Si-terminated C54-TiSi2(111) surface with one Si atom at 0.6 Å depth replaced by Rh, cell edges a₀ < b₀ < c₀, Rh sits off the site in the optimized structure
functional: rev-vdW-DF2
remark: this method missed its lab check on pure metals; the clean surface is partly reconstructed; metastable, as a structure with a displaced host atom lies lower
reaction energy ΔE for host + Rh(s) → Rh-substituted host + Si(s): 0.52 eV
energy of the impurity at this site relative to the same kind of site 4.4 Å deep (negative means more stable here): 0.00 eV

NiSi(111) slab with one Mo atom substituted at the Si site 0.3 Å below its Ni/Si-terminated surface, cell edges b₀ < a₀ < c₀, Mo sits off the site in the optimized structure
functional: rev-vdW-DF2
remark: this method missed its lab check on pure metals
reaction energy ΔE for host + Mo(s) → Mo-substituted host + Si(s): 2.15 eV
energy of the impurity at this site relative to the same kind of site 4.9 Å deep (negative means more stable here): -0.52 eV

Ti in place of one Ta atom 4.2 Å below the Si-terminated TaSi2(10-12) surface
functional: r2SCAN+rVV10 on rescaled rev-vdW-DF2 geometries
remark: the same calculation in rev-vdW-DF2 missed its lab check on pure metals
reaction energy ΔE for host + Ti(s) → Ti-substituted host + Ta(s): -0.17 eV

O substituting for one Al atom in the top layer of Al/Co-terminated CoAl(110), O shifts off the site during geometry optimization
functional: r2SCAN+rVV10 on rescaled rev-vdW-DF2 geometries
remark: the same calculation in rev-vdW-DF2 missed its lab check on pure metals; the slab may have a lower magnetic state; metastable, as the impurity lies lower away from the site
E_sub (O from H2O(g) − H2(g), Al to Al(s)): 2.57 eV
energy of the impurity at this site relative to the same kind of site 4.1 Å deep (negative means more stable here): -2.17 eV

Sn_Ta defect 4.0 Å beneath the Al-terminated (110) surface of Al3Ta, Sn shifts off the site during geometry optimization
functional: rev-vdW-DF2
remark: this method missed its lab check on pure metals
substitution energy referenced to solid α-Sn and solid Ta: 2.66 eV

Rh(110) with one Rh atom 5.2 Å below the surface replaced by Ta
functional: r2SCAN+rVV10 on rescaled rev-vdW-DF2 geometries
remark: the same calculation in rev-vdW-DF2 missed its lab check on pure metals
reaction energy ΔE for host + Ta(s) → Ta-substituted host + Rh(s): -2.23 eV

single substitutional H impurity in the surface plane of W(110), H sits at the side of the vacancy, whose formation is included
functional: BEEF-vdW on rescaled rev-vdW-DF2 geometries
remark: the same calculation in rev-vdW-DF2 missed its lab check on pure metals; metastable, as the impurity lies lower away from the site
substitution energy (H taken from gaseous ½ H2, W returned to solid W): 1.15 eV
energy of the impurity at this site relative to the same kind of site 4.4 Å deep (negative means more stable here): -2.14 eV

W in place of one Mo atom in the top plane of the stepped Mo(321) surface
functional: rev-vdW-DF2
remark: this method missed its lab check on pure metals
reaction energy ΔE for host + W(s) → W-substituted host + Mo(s): 0.31 eV
energy of the impurity at this site relative to the same kind of site 4.0 Å deep (negative means more stable here): 0.31 eV

single substitutional O impurity in the surface plane of Cu(100), O shifts off the site during geometry optimization
functional: RPBE on rescaled rev-vdW-DF2 geometries
remark: the same calculation in rev-vdW-DF2 missed its lab check on pure metals
E_sub (O from H2O(g) − H2(g), Cu to Cu(s)): 1.14 eV
energy of the impurity at this site relative to the same kind of site 5.4 Å deep (negative means more stable here): -1.77 eV

substitutional Sn at a top-layer Al site of the Al-terminated RuAl(100) surface
functional: rev-vdW-DF2
remark: this method missed its lab check on pure metals
substitution energy referenced to solid α-Sn and solid Al: 0.46 eV
energy of the impurity at this site relative to the same kind of site 5.8 Å deep (negative means more stable here): -0.88 eV

Be_Ti in a-Ti42C17N41, mean across local environments, one per site
functional: RPBE on r2SCAN geometries
remark: not checked against measurements; a learned potential made the glass
E_sub with μ_Be and μ_Ti set to the bulk elements: 1.80 eV

Al3Sc(111) slab with one B atom substituted at the Sc site 2.6 Å below its Al/Sc-terminated surface, B shifts off the site during geometry optimization
functional: BEEF-vdW on rescaled rev-vdW-DF2 geometries
remark: the same calculation in rev-vdW-DF2 missed its lab check on pure metals
E_form(B_Sc) with respect to BH3(g) − 3/2 H2(g) and solid Sc: 2.55 eV
energy of the impurity at this site relative to the same kind of site 4.9 Å deep (negative means more stable here): -0.45 eV

Mo in place of one Si atom 0.6 Å below the Ni-terminated δ-Ni2Si(100) surface, axes b < a < c
functional: rev-vdW-DF2
remark: this method missed its lab check on pure metals; the clean slab may be magnetic
reaction energy ΔE for host + Mo(s) → Mo-substituted host + Si(s): 2.51 eV

I substituting for one Al atom in the top layer of Al/Ir-terminated IrAl(110), I shifts off the site during geometry optimization
functional: rev-vdW-DF2
remark: this method missed its lab check on pure metals
E_sub (I from HI(g) − ½H2(g), Al to Al(s)): 1.02 eV
energy of the impurity at this site relative to the same kind of site 4.4 Å deep (negative means more stable here): -6.09 eV

Mo in place of one Si atom 4.2 Å below the Ru/Si-terminated CsCl-type RuSi(110) surface
functional: rev-vdW-DF2
remark: this method missed its lab check on pure metals
reaction energy ΔE for host + Mo(s) → Mo-substituted host + Si(s): 2.13 eV

Al(111) with one Al atom 2.4 Å below the surface replaced by I, I shifts off the site during geometry optimization
functional: BEEF-vdW on rescaled rev-vdW-DF2 geometries
remark: the same calculation in rev-vdW-DF2 missed its lab check on pure metals; in this small cell a structure with slid planes lies lower
E_sub (I from HI(g) − ½H2(g), Al to Al(s)): 2.33 eV
energy of the impurity at this site relative to the same kind of site 4.7 Å deep (negative means more stable here): -0.41 eV

substitutional I at a lattice site 2.2 Å below the stepped Ir(211) surface
functional: RPBE on rescaled rev-vdW-DF2 geometries
remark: the same calculation in rev-vdW-DF2 missed its lab check on pure metals; metastable, as a structure with a displaced host atom lies over 1 eV lower
E_sub (I from HI(g) − ½H2(g), Ir to Ir(s)): 4.44 eV
energy of the impurity at this site relative to the same kind of site 4.6 Å deep (negative means more stable here): -0.63 eV

one nitrogen atom incorporated on the molybdenum sublattice of tetragonal MoSi2 at 1.1 Å below the silicon-terminated (112) face, N shifts off the site during geometry optimization
functional: rev-vdW-DF2
remark: this method missed its lab check on pure metals
E_form(N_Mo) with respect to NH3(g) − 3/2 H2(g) and solid Mo: 2.83 eV
energy of the impurity at this site relative to the same kind of site 5.0 Å deep (negative means more stable here): -1.95 eV

CoSi2(110) slab with one P atom substituted at the Co site 3.8 Å below its Co/Si-terminated surface
functional: rev-vdW-DF2
remark: this method missed its lab check on pure metals
reaction energy for substituting P for Co, consuming PH3(g) and releasing 3/2 H2(g) and ferromagnetic Co(s): 1.34 eV

Ti in place of one Pd atom in the top plane of the Pd(111) surface
functional: RPBE on rescaled rev-vdW-DF2 geometries
remark: the same calculation in rev-vdW-DF2 missed its lab check on pure metals
reaction energy ΔE for host + Ti(s) → Ti-substituted host + Pd(s): -2.60 eV
energy of the impurity at this site relative to the same kind of site 4.5 Å deep (negative means more stable here): 0.63 eV

single substitutional Ag impurity in the surface plane of Ru(0001)
functional: r2SCAN+rVV10 on rescaled rev-vdW-DF2 geometries
remark: the same calculation in rev-vdW-DF2 missed its lab check on pure metals
reaction energy ΔE for host + Ag(s) → Ag-substituted host + Ru(s): 0.16 eV
energy of the impurity at this site relative to the same kind of site 4.2 Å deep (negative means more stable here): -1.60 eV

P in place of one Al atom 5.4 Å below the Al-terminated Al3Ti(110) surface
functional: BEEF-vdW on rescaled rev-vdW-DF2 geometries
remark: the same calculation in rev-vdW-DF2 missed its lab check on pure metals
E_form(P_Al) with respect to PH3(g) − 3/2 H2(g) and solid Al: -0.38 eV

Ti_Ta in a-Cu50Ta50, mean across local environments, one per site
functional: r2SCAN meta-GGA
remark: not checked against measurements; a learned potential made the glass; only 2 sites gave a value
E_sub with μ_Ti and μ_Ta set to the bulk elements: -0.22 eV

Br in place of one Ti atom 2.2 Å below the Ti(0001) surface
functional: RPBE on rescaled rev-vdW-DF2 geometries
remark: the same calculation in rev-vdW-DF2 missed its lab check on pure metals; magnetic, but relaxed without spin
E_sub (Br from HBr(g) − ½H2(g), Ti to Ti(s)): 1.80 eV
energy of the impurity at this site relative to the same kind of site 4.5 Å deep (negative means more stable here): 0.35 eV